PBE0-D3(BJ)//ωB97X-D3(BJ) gives the reactant complex of the gas-phase reaction HfCp2Cl2 + SiH(OSiH3)3 → HfHCpCl2 + Si(OSiH3)3(cyclo[CHCHCHCHCH]) (singlet; second reactant: a molecular model of a hydride; surface modeled: silica) (remark: not checked against measurements) an enthalpy relative to the separated reactants at 298 K of -27.8 kJ/mol. r2SCAN with HSE06 band edges gives Gd_Ta in orthorhombic strontium bismuth tantalate (Cmc2₁) (dopant-favourable growth limit, (Δμ_Gd, Δμ_Ta) = (-8.02, -8.93) eV with respect to the elements) (remark: not converged with the cell's size; the guest's 4f shell is frozen; not checked against measurements) a formation energy at the VBM for charge state 0 of 3.15 eV, a formation energy at the VBM for charge state -2 of 5.42 eV and a formation energy with the Fermi level at midgap of 1.65 eV. r2SCAN+rVV10//rev-vdW-DF2 gives the reaction CHCHC* → CHC* + CH* on Mo/Si-terminated tetragonal MoSi2(110) (remark: not checked against measurements) a ΔEr (each adsorbed species calculated separately) of 0.15 eV. r2SCAN+rVV10//rev-vdW-DF2 predicts that CH₃F* → CH₃* + F* on Al/Ru-terminated RuAl(110) (remark: the same calculation in rev-vdW-DF2 missed its lab check; the saddle is mainly another motion than the bond's breaking; the slab's lower magnetic state isn't used; further bonds break past the saddle) has an activation energy (Ea) relative to the adsorbed reactant state of 0.54 eV and a TS energy vs. gas-phase reactant of 0.16 eV. harmonic transition-state theory on rev-vdW-DF2 predicts that the reaction Zr(cyclo[CCHCHCHCH])(CH3)2(Cp)* → Zr(CH3)2(Cp)* + cyclo[CCHCHCHCH]* on Al-terminated D023-ZrAl3(110) (remark: this method missed its lab check on barriers; no saddle was found on the path) has a log10(k1/s⁻¹), forward step, T = 200 °C of 11.2, a log10(k1/s⁻¹), forward step, T = 300 °C of 11.6, a log10(k1/s⁻¹), forward step, T = 400 °C of 11.8 and a lg(k_rev/s⁻¹) at 300 °C, site-normalised, unit coverages of 10.4. DFT (r2SCAN) predicts that Cd migration by the vacancy mechanism in TiSi (Pnma) (on Si's site, paired with a vacancy of Si, axes b < c < a) (remark: not checked against measurements; an upper bound; activation energies built on it missed their lab check) has an activation energy for migration in the [100] direction of 3.17 eV, an upper bound on the migration barrier for three-dimensional diffusion of 3.51 eV and a highest saddle-point energy for solute jumps, relative to the most stable solute–vacancy pair of 2.62 eV. r2SCAN+rVV10 predicts that the band of the symmetric Si-O stretch of O bonded to two Si (mixed with the motion of the slab's own bonds; rock of CH2 bonded to C and Si; one mode per cell) at the reacting site before the step O-H* + O-Si(nPr)Cl2* → (O)2Si(nPr)Cl* + HCl (earlier: Si(nPr)Cl3 binds at O-H and loses Cl as HCl) on a-SiO₂ surface at a coverage of 4.1 OH/nm² (1.5 nm² supercell) (remark: one small patch, and a learned potential made the glass; less sure, as it couples to atoms that were held) has a relative contribution of the named vibration to the band of 27 %. ωB97M-V/SMD//B3LYP-D4 gives the aqueous cleavage of the Si-O bond of SiF3-OSn(OH)3 (a cluster model of a silicate of Sn) by acid hydrolysis with H3O⁺ (3 further explicit waters, etchant at 1 mol/L, associative path) (remark: this method missed its lab check; a structure keeps a stray imaginary mode; the metal has fewer neighbors than in many solids, so may react far more easily than its film; the metal may hold too few waters; forms with a further bridge, which can be much lower, were left out) an effective activation Gibbs energy at 25 °C (maximum rise above the lowest preceding minimum, reactants included) of 41.5 kJ/mol and a log₁₀(k_TST/s⁻¹) per bond (25 °C, [etchant] = 1 M) of 5.5. TASK on r2SCAN geometries gives ZnTe (F-43m) with Li replacing 3.12% of the Zn atoms (5.6×10²⁰ cm⁻³) (periodically repeated neutral impurity, at the pure host's r2SCAN+rVV10 lattice constants, SOC not included) (remark: not checked against measurements) a CBM-referenced L-valley energy of the dopant-free host of 0.259 eV and a change in L-valley energy upon doping, measured from the conduction band edge of 0.001 eV. HSE06 ΔSCF on r2SCAN+rVV10 geometries predicts that a surface Hf atom (bonded to 5 O and N, and to F of the adsorbate; 1.3 Å below the adsorbate-free surface's top heavy atom) beside intact adsorbed SiF4 on amine-functionalized monoclinic HfO₂(001) bearing 3.8 bridging NH₂ and 3.8 bridging OH groups per square nanometer (adsorbate coverage of 0.95 per nm²) (remark: its lab check passed, but had no case like this; the surface is metastable, as it has a lower form; less sure for a transition metal in a compound) has an EB(Hf 4f7/2) − EB(substrate Hf 4f7/2) of 0.23 eV. LAK ΔSCF on r2SCAN geometries predicts that an In atom (neighbours O at 2.05, 2.08, 2.11, 2.12 and 2.24 Å; nearest metal Ga at 3.15 Å) in amorphous In-Ga oxide (In:Ga = 3:1) (defect-free, quenched sample 7) (remark: not checked against measurements; a learned potential made the glass) has an In 3d chemical shift in binding energy, referenced to the average of all In sites in the defect-free film of -0.19 eV. DFT (r2SCAN) gives an O atom (bonded to 2 In and 1 Ga at 1.85 to 2.13 Å) in amorphous In-Ga-Zn oxide (In:Ga:Zn = 3:1:1) (defect-free, quenched sample 5) (remark: such values missed their lab check; a learned potential made the glass; the sign means little, as η is near 1) a NQCC C_Q for ¹⁷O of -3.56 MHz and an asymmetry ηQ of the quadrupole coupling tensor of 0.99. harmonic transition-state theory on rev-vdW-DF2 gives the reaction HI* → H* + I* on Mo(110) precovered with 2.3 (Cp) per nm² (1.75 nm² cell) (remark: this method missed its lab check on clean surfaces' barriers; the saddle is mainly another motion than the bond's breaking) a log10(k1/s⁻¹), forward step, T = 200 °C of 12.5, a log10(k1/s⁻¹), forward step, T = 300 °C of 12.6, a log10(k1/s⁻¹), forward step, T = 400 °C of 12.7 and a lg(k_rev/s⁻¹) at 300 °C, site-normalised, unit coverages of -8.8. DD-RSH-CAM gives Mg on Ge's site in Ge4Se3S (P-1) (an ordered alloy, on the 2i site with 1 S + 2 Se neighbours at a mean 2.53 Å) a shortest Mg–S separation, defect charge 0 of 2.46 Å and a displacement of Mg from the lattice site in charge state 0 of 0.16 Å. r2SCAN+rVV10 predicts that a surface N atom (bonded to 3 Si; 2.0 Å below the adsorbate-free surface's top heavy atom; one of 3 alike) beside intact adsorbed HNMe2 on clean β-Si₃N₄(101̄0) surface (adsorbate coverage of 0.76 per nm²) (remark: a bond of the surface opens) has a N-Si bond length (min) of 1.75 Å and a d_max(N–Si) of 1.77 Å. r2SCAN+rVV10 predicts that a single Ru adatom on Ta(110) with Bi in a quarter of its top layer (remark: not checked against measurements; the adatom is metastable, as it's lower once it enters or rearranges the surface; it may sink or react before it hops; a lower route may have been missed; probably depends on the cell's size; the added element's arrangement is assumed) has a surface exchange barrier of 0.484 eV. HSE06 on r2SCAN geometries predicts that Fe on Si's site at the perfect 60° dislocation in Si (Fd-3m) (Burgers vector 1/2⟨110⟩, line along ⟨110⟩, glide plane (111), core structure: glide set, with a 5/7 ring and its core atoms paired along the line, one defect per 15.4 Å of line) (remark: not checked against measurements) has a thermodynamically stable defect charge state at the core, midgap Fermi level of 0.00 e, a most stable charge state in the bulk with the Fermi level at mid-gap of -1 e, an ε(+1/0) − E_VBM in the bulk of 0.11 eV and an ε(0/-1) − E_VBM in the bulk of 0.40 eV. rev-vdW-DF2 predicts that Zn 3-mer on monolayer hexagonal BN (unreacted with the surface) (remark: the same calculation in r2SCAN+rVV10 missed its lab check) has a total energy difference, heaped or upright configuration minus flat-lying configuration of 0.13 eV. r2SCAN-D4/SMD//B3LYP-D4 with 12 explicit outer waters predicts that the dissociation of [Mg(C₅H₇O₂)(H₂O)₄]⁺ into [Mg(C₅H₇O₂)(OH)(H₂O)₃] and H⁺ in aqueous solution (ligand, in any protonation state: acetylacetonate) (remark: the same calculation in ωB97M-V/SMD missed its lab check; the method's mean absolute error on like measurements is 2.6 log units) has a −log₁₀ Ka (T = 25 °C) of 7.6. rev-vdW-DF2 predicts that Ru(dmpd)2 adsorbed on Ru(10-15) precovered with 5.9 O per nm² (1.69 nm² cell, dmpd: 2,4-dimethylpentadienyl) (remark: the layer rearranges into a higher form than its reference, and a lower one may exist; the search may have missed a lower arrangement of the layer) has a shortest Ru-Ru bond length at the adsorbate/surface interface of 2.65 Å, a minimum adsorbate–surface H–Ru distance of 1.96 Å, a minimum adsorbate–surface C–Ru distance of 2.15 Å, a r_max(Ru–C), adsorbate-internal bonds of 2.33 Å and a maximum C–C bond distance in the adsorbate of 1.52 Å. r2SCAN on HSE06 geometries predicts that the Ca_Al–Ca_Al pair in sapphire (alumina) (charge -1, spin 1/2, about C1 symmetry, nucleus: Al with 6 O at 1.84 to 1.99 Å, 1.85 Å from the atom with the most spin) has an e²qQ/h of ²⁷Al of 2.71 MHz and a Voronoi spin population of the atom of -0.003 electrons. optB88-vdW//rev-vdW-DF2 predicts that the reaction HCHO* → CH2* + O* on Rh(111) precovered with 1.3 hfac per nm² (1.57 nm² cell, hfac: hexafluoroacetylacetonate) (remark: the same calculation in rev-vdW-DF2 missed its lab check on clean surfaces' barriers; the clean surface's cell may differ in width) has an ETS(covered) − ETS(clean), both relative to the gas phase of -0.10 eV. RPBE + harmonic transition-state theory on rescaled rev-vdW-DF2 geometries and vibrations gives outward diffusion of Cl at the Al-terminated γ-TiAl(110) surface (indices of the four-atom cell, 1.5 Cl atoms/nm², from its most stable site 2.15 to 5 Å deep to that up to 2.15 Å deep) (remark: not checked against measurements; metastable, as a structure with a displaced host atom lies lower; the saddle leads to a state with a displaced host atom) a base-10 logarithm of the rate constant in s⁻¹ at 200 °C of -2.1, a base-10 logarithm of the rate constant in s⁻¹ at 300 °C of 0.5 and a base-10 logarithm of the rate constant in s⁻¹ at 400 °C of 2.4. DFT (r2SCAN) predicts that a Ga atom (with a share of the trapped electrons; neighbours O at 1.87, 1.89 and 1.93 Å; nearest metal Zn at 2.43 Å; 4.1 Å from the defect) at interstitial H (charge -1; as a hydroxyl; nearest metals Ga at 2.3 Å, Zn at 2.4 Å, Zn at 2.6 Å, Zn at 2.7 Å and Zn at 3.0 Å) in amorphous Ga-Zn mixed oxide with a molar Ga-to-Zn ratio of 1:2 (remark: a learned potential made the glass; metals trap two of the electrons, and in HSE06 such forms are almost never as stable as charge +1; includes a lasting rearrangement of the glass) has a change in atomic-sphere s occupancy Δns (same atom, with the defect minus without) of 0.10. harmonic transition-state theory on optB88-vdW//rev-vdW-DF2 gives the reaction Ir(MeCp)(chd)* → Ir(chd)* + (MeCp)* on Ir(111) precovered with 7.4 O per nm² (1.61 nm² cell, chd: 1,3-cyclohexadiene) (remark: the same calculation in rev-vdW-DF2 missed its lab check on clean surfaces' barriers; an adsorbed state may be short-lived; the path may rise further; only an estimate, as no saddle converged; may be too fast, as any rise to the separated fragments isn't counted) a log10(k1/s⁻¹), forward step, T = 200 °C of 4.0, a log10(k1/s⁻¹), forward step, T = 300 °C of 5.6 and a log10(k1/s⁻¹), forward step, T = 400 °C of 6.7. DFT (r2SCAN) gives an O atom (bonded to 3 Ga; 3.86 Å from the defect) at interstitial H (charge +1; as a hydroxyl; nearest metals Ga at 2.5 Å, In at 2.6 Å, Ga at 2.6 Å, Ga at 2.7 Å and In at 2.8 Å) in amorphous In-Ga mixed oxide with a molar In-to-Ga ratio of 1:5 (remark: not checked against measurements; a learned potential made the glass; without the cell's charged background, about 0.2 eV higher per unit of positive charge; with the core hole its sign may differ) an O 1s binding energy shift without final-state effects, relative to the O average in the defect-free film of 0.42 eV and an initial-state oxygen 1s core-electron binding energy minus that of the same atom without the defect of 0.25 eV. optB88-vdW//rev-vdW-DF2 gives an adlayer of acac on Al/Cu-terminated η2-CuAl(001) (axes b < c < a) (1.23 nm² cell, acac: acetylacetonate) (remark: not checked against measurements) an adlayer formation energy per adsorbate at 0.8 nm⁻², from CH₄(g), H₂O(g) and H₂(g) of 2.60 eV, an adlayer formation energy per adsorbate at 1.6 nm⁻², from CH₄(g), H₂O(g) and H₂(g) of 2.58 eV, an adlayer formation energy per adsorbate at 2.4 nm⁻², from CH₄(g), H₂O(g) and H₂(g) of 2.56 eV, an adlayer formation energy per adsorbate at 3.2 nm⁻², from CH₄(g), H₂O(g) and H₂(g) of 2.71 eV and an adlayer formation energy per adsorbate at 4.1 nm⁻², from CH₄(g), H₂O(g) and H₂(g) of 3.08 eV. HSE06 at r2SCAN's lattice predicts that Ti on Hf's site next to interstitial H in HfSiO4 (I41/amd) (charge 0, C1 symmetry, local vibrational mode: the 3rd highest of 3, a bend or wag of H across its bond to O, in a phonon gap) (remark: its lab check passed, but had no case like this) has a harmonic wavenumber ν̃ of 746 cm-1. r2SCAN with half a core hole gives an O atom (of a hydroxyl; neighbours Zn at 2.10 Å (which has 4 O), In at 2.21 Å (5 O), In at 2.28 Å (5 O); H at 1.007 Å; 1.01 Å from the defect) at interstitial H (charge +1; as a hydroxyl; nearest metals Ga at 2.5 Å, Zn at 2.6 Å, In at 2.7 Å, Zn at 2.8 Å and In at 3.0 Å) in a-In–Ga–Zn–O with cation ratio In:Ga:Zn = 2:1:1 (remark: such values missed their lab check; a learned potential made the glass; includes a lasting rearrangement of the glass) a defect-induced shift of the same atom's O K-edge onset of 0.96 eV and an O K-edge NEXAFS centroid shift referenced to the same atom without the defect of 1.32 eV. HSE06 on r2SCAN geometries gives an In atom (bonded to 5 O; 3.11 Å from the defect) at interstitial H (charge -1; as a hydroxyl; nearest metals In at 2.8 Å, In at 2.9 Å, Ga at 2.9 Å, In at 3.0 Å and In at 3.1 Å) in amorphous In-Ga mixed oxide with a molar In-to-Ga ratio of 2:1 (remark: such values missed their lab check, which had only other elements; a learned potential made the glass; metals trap two of the electrons, and in HSE06 such forms are almost never as stable as charge +1; includes a lasting rearrangement of the glass) a C_Q(¹¹⁵In) of 348 MHz. RPBE on r2SCAN geometries gives the recoil ejection of SiCl from the surface of 2×1-reconstructed Si₀.₅Ge₀.₅(100) with one H on each dimer atom, modified by H-to-Cl replacement at 1.6 per nm² (surface-normal impulse toward the vacuum on all of SiCl, linked to the slab by 3 Si–Ge bonds, its Si located 1.94 Å below the uppermost atom, 1.22 nm² cell at 0 K) (remark: not checked against measurements) an unrelaxed removal energy of neutral SiCl (all atoms fixed) of 4.95 eV. hybrid DFT (HSE06) predicts that Ta_Al in wurtzite aluminum nitride (P6₃mc) (charge +1, spin 1/2, about Cs symmetry, nucleus: Ta with 5 N at 1.96 to 2.78 Å, part of the defect and with the most spin) (remark: transition-metal guests' couplings missed their lab check; the orbital term is left out, and may be large; the isotropic part lacks core polarization; in a test radical the isotropic part was over 25% off the all-electron value) has a ¹⁸¹Ta anisotropic hyperfine parameter b (A∥ = a + 2b) of -61.2 MHz.